Calculated properties

## monoclinic FeCd13 in C2/m
PBEsol results
average DOS within approximately ±0.4 eV of the Fermi level: 0.383 states/eV per atom
spin polarization ratio near the Fermi energy: -22.65 %
max. atomic spin moment m_s: 2.091 μ_B

## tetragonal ZrTa7C8 in I4/mmm, +2.4% biaxial strain in the (001) plane
PBE results
average DOS within approximately ±0.4 eV of the Fermi level: 0.306 states/eV per atom

## orthorhombic CrFePtNi in Pmm2
LDA results
average DOS within approximately ±0.4 eV of the Fermi level: 1.023 states/eV per atom
max. atomic spin moment m_s: 2.292 μ_B

## Janus PtSSe, P3m1 order with 100% unlike pairs
r2SCAN results
average DOS within approximately ±0.4 eV of the Fermi level: 0.145 states/eV per atom

## MgRh6P4 in P-6m2
PBE results
average DOS within approximately ±0.4 eV of the Fermi level: 0.438 states/eV per atom

## Al4HfZrC5 in R3m, -3% biaxial strain in the (0001) plane, other dimensions held
r2SCAN results
average DOS within approximately ±0.4 eV of the Fermi level: 0.149 states/eV per atom
strain energy: 38.31 meV per atom
avg. in-plane stress (+ = tension): -18.26 GPa

## rhombohedral TiTaNb2Ir8 in R3m, on the lattice of TiTaNb2Co8
r2SCAN results
average DOS within approximately ±0.4 eV of the Fermi level: 0.822 states/eV per atom

## rhombohedral Y2Zn17 in R-3m, -1.2% uniaxial strain along [0001]
PBEsol results
average DOS within approximately ±0.4 eV of the Fermi level: 0.229 states/eV per atom
strain energy: 1.402 meV per atom
uniaxial stress (+ tensile, − compressive): -2.263 GPa